Relaxed structures from a DFT study of Se on Au's site at the coherent twin boundary on (111) in Au (Fm-3m)

They can include metastable forms, forms that only their symmetry keeps from distorting, and reference structures, such as a clean host or a free molecule. Many lattices were held, and may come from another functional. Learned potentials proposed many of the starting structures, and made any amorphous part.

A periodic cell with the fault and a point defect at one site (167 Au and 1 Se atoms), relaxed in r2SCAN:
168
Lattice="8.7537 -5.054 0 0 10.108 0 0 0 33.4169" pbc="T T T"
Au 5.833 -3.368 2.338
Au 1.461 -0.843 2.34
Au 4.376 -0.842 2.346
Au 7.295 -0.843 2.346
Au 0 1.687 2.34
Au 2.92 1.686 2.338
Au 5.837 1.685 2.346
Au 1.459 4.211 2.346
Au 4.378 4.212 2.346
Au 7.293 4.211 2.34
Au 0 6.736 2.338
Au 2.917 6.739 2.346
Au 7.282 -4.204 4.712
Au 2.908 -1.679 4.738
Au 5.828 -1.682 4.724
Au 1.472 0.85 4.712
Au 4.383 0.848 4.724
Au 7.297 0.834 4.724
Au 0 3.358 4.738
Au 2.926 3.372 4.724
Au 5.845 3.375 4.738
Au 1.457 5.888 4.724
Au 4.371 5.902 4.724
Au 0 8.408 4.712
Au 4.368 -2.522 7.132
Au 7.267 -2.5 7.132
Se 0 0 7.132
Au 2.956 0.011 7.132
Au 5.836 0 7.132
Au 4.386 2.532 7.132
Au 7.285 2.489 7.132
Au 1.487 2.554 7.132
Au 0 5.044 7.132
Au 2.918 5.054 7.132
Au 5.798 5.065 7.132
Au 1.468 7.543 7.132
Au 2.908 -1.679 9.525
Au 5.828 -1.682 9.54
Au 4.383 0.848 9.54
Au 7.297 0.834 9.54
Au 0 3.358 9.525
Au 2.926 3.372 9.54
Au 5.845 3.375 9.525
Au 1.457 5.888 9.54
Au 4.371 5.902 9.54
Au 7.282 -4.204 9.552
Au 1.472 0.85 9.552
Au 0 8.408 9.552
Au 5.833 -3.368 11.926
Au 1.461 -0.843 11.924
Au 4.376 -0.842 11.917
Au 7.295 -0.843 11.917
Au 0 1.687 11.924
Au 2.92 1.686 11.926
Au 5.837 1.685 11.917
Au 1.459 4.211 11.917
Au 4.378 4.212 11.917
Au 7.293 4.211 11.924
Au 0 6.736 11.926
Au 2.917 6.739 11.917
Au 4.377 -2.527 14.298
Au 7.295 -2.526 14.304
Au 0 0 14.304
Au 2.918 -0.001 14.304
Au 5.836 0 14.302
Au 1.459 2.528 14.304
Au 4.377 2.527 14.298
Au 7.294 2.527 14.304
Au 0 5.054 14.298
Au 2.918 5.054 14.302
Au 5.836 5.053 14.304
Au 1.46 7.581 14.304
Au 7.295 -4.212 16.685
Au 2.919 -1.685 16.683
Au 5.835 -1.685 16.682
Au 1.459 0.842 16.685
Au 4.377 0.843 16.682
Au 7.295 0.842 16.682
Au 0 3.371 16.683
Au 2.918 3.369 16.682
Au 5.835 3.369 16.683
Au 1.458 5.896 16.682
Au 4.377 5.897 16.682
Au 0 8.424 16.685
Au 5.835 -3.369 19.066
Au 1.46 -0.843 19.065
Au 4.377 -0.841 19.065
Au 7.294 -0.843 19.065
Au 0 1.685 19.065
Au 2.919 1.685 19.066
Au 5.837 1.684 19.065
Au 1.46 4.211 19.065
Au 4.377 4.213 19.065
Au 7.294 4.211 19.065
Au 0 6.737 19.066
Au 2.917 6.738 19.065
Au 4.377 -2.527 21.447
Au 7.295 -2.528 21.447
Au 0 0 21.447
Au 2.917 0 21.447
Au 5.836 0 21.447
Au 1.459 2.526 21.447
Au 4.377 2.527 21.447
Au 7.295 2.527 21.447
Au 0 5.054 21.447
Au 2.918 5.054 21.447
Au 5.836 5.054 21.447
Au 1.459 7.581 21.447
Au 7.295 -4.212 23.84
Au 2.915 -1.683 23.84
Au 5.836 -1.684 23.84
Au 1.459 0.842 23.84
Au 4.377 0.842 23.84
Au 7.294 0.842 23.84
Au 0 3.366 23.84
Au 2.918 3.37 23.84
Au 5.839 3.371 23.84
Au 1.459 5.896 23.84
Au 4.377 5.896 23.84
Au 0 8.423 23.84
Au 4.377 -2.527 26.233
Au 7.295 -2.528 26.234
Au 0 0 26.234
Au 2.917 0 26.234
Au 5.836 0 26.234
Au 1.459 2.526 26.234
Au 4.377 2.527 26.233
Au 7.295 2.527 26.234
Au 0 5.054 26.233
Au 2.918 5.054 26.234
Au 5.836 5.054 26.234
Au 1.459 7.581 26.234
Au 5.835 -3.369 28.615
Au 1.46 -0.843 28.615
Au 4.377 -0.841 28.615
Au 7.294 -0.843 28.615
Au 0 1.685 28.615
Au 2.919 1.685 28.615
Au 5.837 1.684 28.615
Au 1.46 4.211 28.615
Au 4.377 4.213 28.615
Au 7.294 4.211 28.615
Au 0 6.737 28.615
Au 2.917 6.738 28.615
Au 7.295 -4.212 30.995
Au 2.919 -1.685 30.998
Au 5.835 -1.685 30.998
Au 1.459 0.842 30.995
Au 4.377 0.843 30.998
Au 7.295 0.842 30.998
Au 0 3.371 30.998
Au 2.918 3.369 30.998
Au 5.835 3.369 30.998
Au 1.458 5.896 30.998
Au 4.377 5.897 30.998
Au 0 8.424 30.995
Au 4.377 -2.527 33.382
Au 7.295 -2.526 33.377
Au 0 0 33.377
Au 2.918 -0.001 33.377
Au 5.836 0 33.379
Au 1.459 2.528 33.377
Au 4.377 2.527 33.382
Au 7.294 2.527 33.377
Au 0 5.054 33.382
Au 2.918 5.054 33.379
Au 5.836 5.053 33.377
Au 1.46 7.581 33.377

A periodic cell with the fault and a point defect at one site (167 Au and 1 Se atoms), relaxed in r2SCAN:
168
Lattice="8.7537 -5.054 0 0 10.108 0 0 0 33.4169" pbc="T T T"
Au 5.833 -3.362 2.33
Au 8.75 -3.367 2.322
Au 4.365 -0.835 2.339
Au 7.287 -0.843 2.33
Au 2.922 1.687 2.322
Au 5.839 1.692 2.33
Au 1.459 4.198 2.339
Au 4.384 4.211 2.33
Au 7.307 4.219 2.339
Au 0.004 6.732 2.33
Au 2.914 6.732 2.33
Au 1.459 9.261 2.322
Au 5.829 -1.681 4.724
Au 8.736 -1.666 4.72
Au 4.402 0.848 4.72
Au 7.295 0.842 4.721
Au 8.746 3.344 4.72
Au 2.936 3.388 4.72
Au 5.843 3.373 4.724
Au 1.459 5.889 4.724
Au 4.377 5.896 4.721
Au 7.269 5.902 4.72
Au 2.926 8.398 4.72
Se 1.459 0.842 4.904
Au 7.291 -2.525 7.128
Au 5.844 -0.002 7.131
Au 8.751 0.008 7.131
Au 4.381 2.529 7.128
Au 7.289 2.52 7.131
Au 2.921 5.062 7.131
Au 5.827 5.052 7.131
Au 1.459 7.576 7.128
Au 4.383 7.574 7.131
Au 2.949 -0.018 7.179
Au 1.459 2.563 7.179
Au 8.723 5.036 7.179
Au 7.29 -4.206 9.537
Au 5.832 -1.682 9.535
Au 8.746 -1.683 9.537
Au 1.459 0.842 9.543
Au 4.382 0.848 9.537
Au 7.295 0.842 9.535
Au 2.925 3.371 9.537
Au 5.84 3.372 9.535
Au 1.459 5.891 9.535
Au 4.377 5.896 9.535
Au 0.002 8.416 9.537
Au 2.915 8.416 9.537
Au 5.837 -3.369 11.918
Au 1.459 -0.842 11.924
Au 4.376 -0.842 11.92
Au 7.295 -0.843 11.918
Au 0 1.684 11.924
Au 2.918 1.684 11.924
Au 5.835 1.685 11.918
Au 1.459 4.211 11.92
Au 4.376 4.211 11.918
Au 7.296 4.212 11.92
Au 0 6.74 11.918
Au 2.917 6.74 11.918
Au 4.378 -2.527 14.301
Au 7.295 -2.527 14.306
Au 0.001 0 14.308
Au 2.917 0 14.308
Au 5.837 0 14.301
Au 1.459 2.526 14.308
Au 4.376 2.527 14.306
Au 7.294 2.527 14.301
Au 0 5.055 14.301
Au 2.918 5.055 14.301
Au 5.835 5.053 14.301
Au 1.459 7.582 14.306
Au 2.919 -1.686 16.688
Au 5.836 -1.685 16.686
Au 1.459 0.842 16.692
Au 4.378 0.842 16.688
Au 7.295 0.842 16.686
Au 0 3.371 16.688
Au 2.918 3.371 16.688
Au 5.836 3.369 16.686
Au 8.753 3.368 16.688
Au 1.459 5.896 16.686
Au 4.377 5.896 16.686
Au 7.293 5.896 16.688
Au 5.835 -3.369 19.07
Au 1.459 -0.842 19.072
Au 4.376 -0.842 19.071
Au 7.294 -0.842 19.07
Au 0 1.684 19.072
Au 2.918 1.684 19.072
Au 5.836 1.685 19.07
Au 1.459 4.211 19.071
Au 4.377 4.212 19.07
Au 7.295 4.212 19.071
Au 0 6.738 19.07
Au 2.918 6.738 19.07
Au 7.293 -2.526 21.452
Au 0 0 21.452
Au 2.918 0 21.452
Au 5.835 0.002 21.452
Au 8.752 -0.001 21.452
Au 1.459 2.527 21.452
Au 4.378 2.528 21.452
Au 7.297 2.526 21.452
Au 2.919 5.053 21.452
Au 5.836 5.056 21.452
Au 1.459 7.579 21.452
Au 4.375 7.58 21.452
Au 7.296 -4.212 23.843
Au 2.918 -1.683 23.843
Au 5.837 -1.685 23.843
Au 1.459 0.842 23.842
Au 4.375 0.841 23.843
Au 7.295 0.842 23.845
Au 0.001 3.369 23.843
Au 2.916 3.369 23.843
Au 5.835 3.369 23.843
Au 1.459 5.897 23.843
Au 4.377 5.896 23.845
Au 0 8.425 23.843
Au 7.294 -2.526 26.231
Au 0 0 26.232
Au 2.918 0 26.232
Au 5.835 0.001 26.234
Au 8.753 -0.001 26.234
Au 1.459 2.527 26.232
Au 4.378 2.528 26.231
Au 7.296 2.527 26.234
Au 2.919 5.053 26.234
Au 5.836 5.055 26.234
Au 1.459 7.58 26.231
Au 4.375 7.581 26.234
Au 5.837 -3.368 28.611
Au 1.459 -0.842 28.61
Au 4.376 -0.842 28.61
Au 7.294 -0.844 28.611
Au 0 1.685 28.61
Au 2.918 1.685 28.61
Au 5.835 1.686 28.611
Au 1.459 4.21 28.61
Au 4.377 4.21 28.611
Au 7.296 4.212 28.61
Au 0.001 6.739 28.611
Au 2.917 6.739 28.611
Au 7.294 -4.212 30.989
Au 2.918 -1.685 30.989
Au 5.833 -1.683 30.989
Au 1.459 0.842 30.988
Au 4.377 0.842 30.989
Au 7.295 0.842 30.986
Au 0 3.37 30.989
Au 2.918 3.37 30.989
Au 5.839 3.371 30.989
Au 1.459 5.893 30.989
Au 4.377 5.896 30.986
Au -0.001 8.423 30.989
Au 7.288 -2.523 33.357
Au 0 0 33.365
Au 2.918 0 33.365
Au 5.835 0.001 33.371
Au 8.753 -0.001 33.371
Au 1.459 2.527 33.365
Au 4.384 2.531 33.357
Au 7.296 2.527 33.371
Au 2.919 5.053 33.371
Au 5.836 5.055 33.371
Au 1.459 7.573 33.357
Au 4.375 7.581 33.371

A periodic cell with the fault and a point defect at one site (167 Au and 1 Se atoms), relaxed in r2SCAN:
168
Lattice="8.7537 -5.054 0 0 10.108 0 0 0 33.4169" pbc="T T T"
Au 5.836 -3.369 2.353
Au 8.727 -3.369 2.353
Au 4.39 -0.865 2.353
Au 7.295 -0.842 2.353
Se 2.918 1.685 2.355
Au 5.862 1.685 2.353
Au 1.446 4.234 2.353
Au 4.39 4.234 2.353
Au 7.295 4.212 2.353
Au 0 6.739 2.353
Au 2.918 6.738 2.353
Au 1.446 9.243 2.353
Au 2.918 -1.683 4.744
Au 5.839 -1.687 4.746
Au 7.298 0.84 4.746
Au 0.001 3.369 4.744
Au 5.834 3.369 4.744
Au 8.75 3.367 4.746
Au 1.459 5.9 4.746
Au 4.377 5.9 4.746
Au 7.291 5.894 4.746
Au 1.446 0.835 4.766
Au 4.39 0.835 4.766
Au 2.918 3.385 4.766
Au 4.378 -2.527 7.14
Au 7.294 -2.528 7.14
Au 2.918 -0.002 7.146
Au 5.84 -0.002 7.147
Au 1.457 2.528 7.146
Au 4.379 2.528 7.146
Au 7.296 2.526 7.14
Au 0.001 5.055 7.14
Au 2.918 5.058 7.147
Au 5.835 5.055 7.14
Au 8.75 5.052 7.147
Au 1.457 7.581 7.14
Au 7.296 -4.211 9.535
Au 5.835 -1.684 9.535
Au 8.752 -1.684 9.532
Au 1.46 0.843 9.536
Au 4.376 0.843 9.536
Au 7.294 0.843 9.535
Au 2.918 3.368 9.536
Au 5.837 3.37 9.532
Au 1.459 5.895 9.535
Au 4.377 5.895 9.535
Au 0.001 8.424 9.535
Au 2.918 8.422 9.532
Au 5.836 -3.369 11.913
Au 1.46 -0.842 11.916
Au 4.376 -0.842 11.916
Au 7.295 -0.842 11.916
Au 0.001 1.685 11.916
Au 2.918 1.685 11.918
Au 5.835 1.685 11.916
Au 1.459 4.211 11.916
Au 4.377 4.211 11.916
Au 7.295 4.212 11.916
Au 0 6.739 11.913
Au 2.918 6.739 11.916
Au 4.378 -2.527 14.297
Au 7.295 -2.528 14.297
Au 0.001 0.001 14.298
Au 2.918 0 14.299
Au 5.835 0.001 14.298
Au 1.459 2.527 14.299
Au 4.377 2.527 14.299
Au 7.295 2.526 14.297
Au 0.001 5.054 14.297
Au 2.918 5.053 14.298
Au 5.835 5.054 14.297
Au 1.458 7.581 14.297
Au 7.295 -4.211 16.679
Au 2.918 -1.685 16.68
Au 5.835 -1.685 16.679
Au 1.46 0.843 16.681
Au 4.376 0.843 16.681
Au 7.295 0.843 16.679
Au 0 3.369 16.68
Au 2.918 3.369 16.681
Au 5.836 3.369 16.68
Au 1.458 5.896 16.679
Au 4.377 5.896 16.679
Au 0.001 8.423 16.679
Au 5.836 -3.369 19.062
Au 1.458 -0.843 19.062
Au 4.377 -0.843 19.062
Au 7.295 -0.842 19.062
Au 0 1.684 19.062
Au 2.918 1.685 19.063
Au 5.836 1.684 19.062
Au 1.459 4.212 19.062
Au 4.377 4.212 19.062
Au 7.295 4.212 19.062
Au 0 6.739 19.062
Au 2.918 6.739 19.062
Au 4.377 -2.527 21.444
Au 7.295 -2.528 21.444
Au 0 0 21.444
Au 2.918 0.001 21.444
Au 5.835 0 21.444
Au 1.46 2.527 21.444
Au 4.376 2.527 21.444
Au 7.295 2.526 21.444
Au 0 5.054 21.444
Au 2.918 5.054 21.444
Au 5.835 5.054 21.444
Au 1.459 7.581 21.444
Au 7.294 -4.211 23.838
Au 2.918 -1.684 23.836
Au 5.835 -1.685 23.838
Au 1.458 0.842 23.837
Au 4.378 0.842 23.837
Au 7.295 0.843 23.838
Au 0.001 3.369 23.836
Au 2.918 3.37 23.837
Au 5.835 3.369 23.836
Au 1.458 5.896 23.838
Au 4.378 5.896 23.838
Au 0.001 8.423 23.838
Au 4.376 -2.527 26.231
Au 7.295 -2.526 26.231
Au 0 0 26.23
Au 2.918 0 26.229
Au 5.836 0 26.23
Au 1.459 2.527 26.229
Au 4.377 2.527 26.229
Au 7.294 2.528 26.231
Au -0.001 5.053 26.231
Au 2.918 5.054 26.23
Au 5.836 5.053 26.231
Au 1.46 7.581 26.231
Au 5.836 -3.369 28.609
Au 1.458 -0.843 28.61
Au 4.378 -0.843 28.61
Au 7.295 -0.842 28.614
Au -0.001 1.684 28.61
Au 2.918 1.685 28.609
Au 5.837 1.684 28.61
Au 1.459 4.213 28.61
Au 4.377 4.213 28.61
Au 7.295 4.212 28.614
Au 0 6.739 28.609
Au 2.918 6.738 28.614
Au 7.294 -4.211 30.994
Au 5.836 -1.685 30.994
Au 8.751 -1.683 30.988
Au 1.458 0.842 30.988
Au 4.378 0.842 30.988
Au 7.295 0.843 30.994
Au 2.918 3.371 30.988
Au 5.839 3.371 30.988
Au 1.458 5.897 30.994
Au 4.378 5.897 30.994
Au 0 8.422 30.994
Au 2.918 8.42 30.988
Au 7.291 -2.525 33.376
Au 0.002 0.001 33.379
Au 2.918 -0.015 33.358
Au 5.834 0.001 33.379
Au 8.75 0.002 33.376
Au 1.446 2.535 33.358
Au 4.39 2.535 33.358
Au 7.298 2.529 33.376
Au 2.918 5.052 33.379
Au 5.839 5.056 33.376
Au 1.459 7.577 33.376
Au 4.377 7.577 33.376

A periodic cell with the fault and a point defect at one site (167 Au and 1 Se atoms), relaxed in r2SCAN:
168
Lattice="8.7537 -5.054 0 0 10.108 0 0 0 33.4169" pbc="T T T"
Au 5.837 -3.37 2.361
Au 1.472 -0.85 2.383
Au 4.38 -0.844 2.363
Au 7.295 -0.838 2.363
Au 0 1.7 2.383
Au 2.916 1.684 2.361
Au 5.832 1.683 2.363
Au 1.459 4.216 2.363
Au 4.373 4.21 2.363
Au 7.281 4.204 2.383
Au 0 6.74 2.361
Au 2.921 6.737 2.363
Au 5.836 -1.684 4.746
Au 4.378 0.842 4.746
Au 7.294 0.842 4.746
Au 2.918 3.37 4.746
Au 1.46 5.896 4.746
Au 4.376 5.896 4.746
Au 7.293 -4.211 4.752
Au 2.921 -1.687 4.752
Au 1.46 0.843 4.752
Au 0 3.373 4.752
Au 5.833 3.367 4.752
Au 0 8.422 4.752
Au 4.376 -2.527 7.137
Au 7.294 -2.527 7.141
Au 0 0 7.143
Au 2.918 0.001 7.141
Au 5.836 0 7.142
Au 1.46 2.527 7.141
Au 4.378 2.527 7.137
Au 7.296 2.526 7.141
Au 0 5.053 7.137
Au 2.918 5.054 7.142
Au 5.835 5.055 7.141
Au 1.458 7.58 7.141
Au 7.295 -4.212 9.534
Au 2.918 -1.684 9.532
Au 5.835 -1.685 9.532
Au 1.459 0.842 9.534
Au 4.377 0.843 9.532
Au 7.295 0.841 9.532
Au 0 3.369 9.532
Au 2.919 3.369 9.532
Au 5.836 3.37 9.532
Au 1.458 5.895 9.532
Au 4.376 5.897 9.532
Au 0 8.423 9.534
Au 5.836 -3.369 11.915
Au 1.459 -0.842 11.915
Au 4.376 -0.841 11.914
Au 7.294 -0.844 11.914
Au 0 1.685 11.915
Au 2.918 1.685 11.915
Au 5.837 1.684 11.914
Au 1.46 4.21 11.914
Au 4.378 4.213 11.914
Au 7.295 4.212 11.915
Au 0 6.739 11.915
Au 2.916 6.738 11.914
Au 4.376 -2.527 14.296
Au 7.295 -2.527 14.296
Au 0 0 14.296
Au 2.917 0 14.296
Au 5.836 0 14.295
Au 1.459 2.526 14.296
Au 4.377 2.527 14.296
Au 7.295 2.527 14.296
Au 0 5.053 14.296
Au 2.918 5.054 14.295
Au 5.836 5.054 14.296
Au 1.459 7.581 14.296
Au 7.295 -4.212 16.678
Au 2.917 -1.684 16.678
Au 5.837 -1.684 16.677
Au 1.458 0.842 16.678
Au 4.377 0.841 16.677
Au 7.294 0.843 16.677
Au 0 3.369 16.678
Au 2.917 3.37 16.677
Au 5.836 3.37 16.678
Au 1.46 5.897 16.677
Au 4.377 5.895 16.677
Au 0 8.424 16.678
Au 5.836 -3.37 19.06
Au 1.458 -0.842 19.061
Au 4.377 -0.842 19.06
Au 7.294 -0.842 19.06
Au 0 1.684 19.061
Au 2.917 1.684 19.06
Au 5.836 1.684 19.06
Au 1.459 4.212 19.06
Au 4.377 4.212 19.06
Au 7.296 4.212 19.061
Au 0 6.739 19.06
Au 2.918 6.738 19.06
Au 4.378 -2.527 21.441
Au 7.295 -2.526 21.441
Au 0 0 21.441
Au 2.919 -0.001 21.441
Au 5.836 0 21.443
Au 1.459 2.528 21.441
Au 4.376 2.527 21.441
Au 7.294 2.527 21.441
Au 0 5.055 21.441
Au 2.918 5.054 21.443
Au 5.835 5.053 21.441
Au 1.46 7.581 21.441
Au 7.295 -4.212 23.833
Au 2.919 -1.685 23.834
Au 5.837 -1.685 23.836
Au 1.458 0.842 23.833
Au 4.376 0.842 23.836
Au 7.295 0.843 23.836
Au 0 3.37 23.834
Au 2.917 3.369 23.836
Au 5.835 3.369 23.834
Au 1.459 5.897 23.836
Au 4.378 5.896 23.836
Au 0 8.424 23.833
Au 4.377 -2.527 26.23
Au 7.295 -2.526 26.226
Au 0 0 26.224
Au 2.919 -0.001 26.226
Au 5.836 0 26.225
Au 1.459 2.528 26.226
Au 4.377 2.527 26.23
Au 7.294 2.527 26.226
Au 0 5.054 26.23
Au 2.918 5.054 26.225
Au 5.835 5.053 26.226
Au 1.46 7.581 26.226
Au 5.833 -3.367 28.604
Au 1.46 -0.843 28.604
Au 4.378 -0.842 28.61
Au 7.294 -0.842 28.61
Au 0 1.686 28.604
Au 2.921 1.686 28.604
Au 5.836 1.684 28.61
Au 1.46 4.212 28.61
Au 4.376 4.212 28.61
Au 7.293 4.211 28.604
Au 0 6.735 28.604
Au 2.918 6.738 28.61
Au 7.281 -4.204 30.973
Au 2.916 -1.684 30.995
Au 5.832 -1.683 30.993
Au 4.38 0.844 30.993
Au 7.295 0.838 30.993
Au 1.472 0.85 30.973
Au 0 3.367 30.995
Au 2.921 3.371 30.993
Au 5.838 3.37 30.995
Au 1.459 5.892 30.993
Au 4.373 5.898 30.993
Au 0 8.408 30.973
Au 4.377 -2.527 33.386
Au 7.281 -2.504 33.386
Se 0 0 33.388
Au 2.945 0 33.386
Au 5.836 0 33.387
Au 4.377 2.527 33.386
Au 7.281 2.504 33.386
Au 1.472 2.55 33.386
Au 0 5.054 33.386
Au 2.918 5.054 33.387
Au 5.809 5.054 33.386
Au 1.472 7.558 33.386
